I4/mmm Na2HgO2(001) on top of Ia-3 In2O3(100), lattice match 2
functional: r2SCAN+rVV10 with HSE06 band edges
valence band discontinuity ΔE_v (positive if higher in the film): 1.10 eV
conduction band discontinuity ΔE_c (positive if higher in the film): 1.29 eV

Pm-3m MgAu(110)/P63/mmc WSe2(0001) interface
functional: r2SCAN+rVV10 with HSE06 band edges
remark: this method failed a lab check: a barrier's change between two metals on one substrate
n-type SBH: 0.407 eV
p-type SBH: 1.01 eV

P-4m2 AlInP2(100) [zincblende (110)] with an I41/amd Sn(100) overlayer
functional: r2SCAN+rVV10
remark: this method failed a lab check: work of separation
work of separation: 0.807 J/m2

F-43m InAs(110) on Fm-3m NaI(100)
functional: r2SCAN+rVV10 with HSE06 band edges
valence band discontinuity ΔE_v (positive if higher in the film): 1.56 eV
conduction band discontinuity ΔE_c (positive if higher in the film): -2.61 eV

Pm-3m ScPt(110)/Cc Ga2Se3(010) interface
functional: r2SCAN+rVV10 with HSE06 band edges
remark: this method failed a lab check: a barrier's change between two metals on one substrate
n-type SBH: 0.523 eV
p-type SBH: 1.53 eV

R-3c AlF3(11-20) with a P6/mmm YB2(11-20) overlayer, lattice match 4
functional: r2SCAN+rVV10
remark: this method failed a lab check: work of separation
work of separation: 0.860 J/m2

Tm10In3Bi3 (No. 189)
functional: r2SCAN
average volume per atom: 27.6 Å³ per atom

Pm-3m MgAu(110) on Pnma Sb2S3(100)
functional: r2SCAN+rVV10
remark: this method failed a lab check: work of separation
work of separation: 0.625 J/m2